According to r²SCAN+rVV10, V3O2F4 (C2) has a mass density of 4.31 g/cm3, an E$_{hull}$ (compound itself excluded from the hull) of 0 meV/atom, an atomization energy per atom of 5.69 eV per atom and an electronic density of states at the Fermi level N(E$_{F}$) of 0.11 per eV per atom.